rev-vdW-DF2 gives Sb in place of one Al atom 4.2 Å below the Al/Ru-terminated RuAl(110) surface a vertical offset of Sb above the highest atoms of the clean substrate of -4.20 Å, an off-site displacement of Sb of 0.02 Å, a distance between Sb and the closest Ru atom of 2.61 Å, a distance between Sb and the closest Al atom of 3.04 Å, an AIM atomic charge q_Sb of 0.48 e and a largest shift in a host atom's position of 0.09 Å.
rev-vdW-DF2 predicts that Sb in place of one Mo atom 5.2 Å below the Mo(111) surface has a vertical offset of Sb above the highest atoms of the clean substrate of -5.10 Å, an off-site displacement of Sb of 0.10 Å, a distance between Sb and the closest Mo atom of 2.74 Å, an AIM atomic charge q_Sb of -0.35 e and a largest shift in a host atom's position of 0.13 Å.